GGA-PBEsol predicts that PdPtGeSi [Pm] (periodic 1/1 multilayer) (remark: doubtful: it includes the strain energy of another functional's geometry) has an E$_{f}$ of -0.55 eV atom⁻¹. DFT-LDA predicts that a sheet of BiInSeTe2 (two layers, turned 180°, Te over In) (remark: doubtful) has a CBM depth below vacuum of 5.43 eV.